| Formula | Space group | System | Theory | Remark | Result |
|---|---|---|---|---|---|
| Co_6 adsorbed on the (2×2) O(hcp)/Ru(0001) surface at 0.25 ML O coverage | - | unreacted on the surface | r2SCAN+rVV10 | this method missed its lab check; a much lower form may have been missed; a larger cell may hold a lower, longer shape; rests on an intact structure that is metastable against reacting with the surface; the slab's magnetism may be an artefact | energy of the heaped or upright form less the flat-lying form 0.25 eV |
| near-interface W_Ga plus H in an a-Al2O3/a-InGaZnO4 stack | - | d_int = 6.7 Å (in a-InGaZnO4, from interface #1) | HSE06 | one site in one model; includes a wider rearrangement of the stack; not checked against measurements | E_bind of H (isolated-atom reference, positive = stable against loss of the atom), EF at the amorphous InGaZnO4 VBM 5.28 eV; dissociation energy for release of a free H atom, EF at midgap of a-InGaZnO4 3.97 eV; binding energy of H relative to a free H atom (positive if bound), Fermi level at the CBM of amorphous InGaZnO4 2.66 eV |
| hexagonal SiC (silicon carbide) | P63mc, No. 186 | substitutional Ti on the Si site at the C core of the basal 30° Shockley partial dislocation, 4H polytype, Burgers vector 1/3⟨1-100⟩, line along ⟨11-20⟩, glide plane (0001), core structure: glide set, with its core atoms paired along the line, one defect per 12.3 Å of line | r2SCAN | this method missed its lab check in Si | defect–dislocation interaction energy at defect charge q = 0, with attraction counted as positive 0.64 eV |
| bare TiN(100) slab | - | reaction Mo(NMe2)4 → C8H23MoN4* + H* (by C-H scission, on the surface's metal atoms; Mo(NMe2)4 = tetrakis(dimethylamido)molybdenum) at a full inhibitor layer of acetic acid (bound by AcOH → C2H3O2* + ½ H2; 5.6 per nm²), surface cell area 1.78 nm², p = 10 Pa | transition-state theory on rev-vdW-DF2//r2SCAN+rVV10 | not checked against measurements; from a constrained structure, not a true saddle; its electronic state is in doubt; with estimated vibrations | kB T² d ln k/dT for the reaction from the adsorbed state at 250 °C 3.34 eV; lg(k/s⁻¹) for the reaction starting from the adsorbed state, 250 °C -24.2 |
| C2H6 on H-terminated Si0.5Ge0.5(100)-(2×1), with one H per dimer atom | - | molecular adsorption, coverage 0.82 nm⁻² | HSE06-D3//r2SCAN+rVV10 | not checked against measurements; one random arrangement of the alloy | adsorption energy E_ads (negative = exothermic) -0.25 eV |
| In-Ga-Zn oxide (amorphous, 2:1:1 metal atomic ratio) | - | Ga atom (bonded to 4 O; to 5 O without the defect; 2.50 Å from the defect) at an O vacancy (charge +2; the missing O was bonded to 2 In and 2 Ga; nearest metals In at 2.2 Å, In at 2.5 Å, Ga at 2.5 Å, Ga at 2.6 Å and In at 3.0 Å) | HSE06 on r2SCAN geometries | such values missed their lab check; a learned potential made the glass; includes a lasting rearrangement of the glass; the sign means little, as η is near 1 | ⁷¹Ga quadrupolar coupling constant C_Q -18.5 MHz |
| HfO2 (polar orthorhombic Pca2₁) doped with Sr on 9.38% of the cation sublattice and charge-balanced by vacancies on 4.69% of O sites | - | at zero stress, single quasirandom Hf29Sr3O61 supercell without domain walls, tensor axes: 1 long axis, 3 along P (P = 0 in fluorite) | HSE06 | not checked against measurements; the polar phase is strongly distorted | piezoelectric constant e31 0.82 C/m²; piezoelectric constant e32 0.83 C/m²; piezoelectric constant e15 0.85 C/m²; piezoelectric constant e24 1.73 C/m² |
| a-InGaZnO4 at a low density of 5.24 g/cm³ | - | O atom (bonded to 1 In, 1 Ga and 2 Zn; 2.57 Å from the defect) at interstitial H (charge -1; as H on metal; nearest metals Ga at 1.5 Å, Zn at 2.7 Å, Ga at 2.8 Å, Ga at 3.0 Å and In at 3.0 Å) | r2SCAN | not checked against measurements; a learned potential made the glass; usually not the lowest form at this charge; without the cell's charged background, about 0.2 eV higher per unit of positive charge; with the core hole its sign may differ | initial-state ΔBE(O 1s) vs. the O mean in the defect-free film -0.57 eV; initial-state chemical shift of the O 1s XPS binding energy from the same atom's defect-free value -0.12 eV |
| free-standing (101) slab of polar orthorhombic (Pca21) ZrO2 with 8 cation layers | - | polar axis along c, uptake of 1 HCl per face per 37 Å² cell, face polarity as cut | r2SCAN+rVV10 | not checked against measurements; the film left that phase as it relaxed, and what it became depends on the search | ECoN in cation layer 1 (numbered from the positive face of the polarization) 5.7; ECoN in cation layer 2 (numbered from the positive face of the polarization) 6.7; ECoN in cation layer 3 (numbered from the positive face of the polarization) 6.8; ECoN in cation layer 4 (numbered from the positive face of the polarization) 6.7; ECoN in cation layer 5 (numbered from the positive face of the polarization) 6.7; ECoN in cation layer 6 (numbered from the positive face of the polarization) 6.8 |
| a-Al2O3 functionalized with OH at 7.2 groups/nm² | - | surface O atom (bonded to H and 2 Al; accepting an H bond from O, donating an H bond to Cl; 2.5 Å below the adsorbate-free surface's top heavy atom) beside intact adsorbed TaCl5, adsorbed at an areal density of 0.90/nm² | r2SCAN on r2SCAN+rVV10 geometries | one small patch, and a learned potential made the glass; the surface is metastable, as it has a lower form; a bond of the surface opens | Bader charge on O in the ground state -1.56 e; net Bader charge of the core-ionized oxygen atom, core-hole charge included -0.94 e |
| N on O's site in a stack of amorphous Al2O3 between Mo(110) electrodes | - | 1.1 Å from the electrode's outer plane at interface 1, at a site bonded to 1 Al + 3 Mo, 8.9×10¹³ per cm² | LAK | one site in one model; only its sign was checked against measurements | ΔSBH for electrons (positive = increase in effective work function) -0.01 eV |
| bare anatase TiO2(101) | - | surface O atom (bonded to 2 Ti, and to Si of the adsorbate; 0.2 Å above the adsorbate-free surface's top heavy atom) beside the adsorbed product of the step SiMe3(NMe2) → SiMe3* + NMe2*, coverage 0.86 per nm² | PBEsol ΔSCF on r2SCAN+rVV10 geometries | its lab check passed, but had no case like this; the product may have lower forms | O 1s BE (vs. E_vac of the adsorbate-free surface, one-point calibration to experiment) 536.49 eV; ΔEB(O 1s) relative to the substrate line 0.82 eV |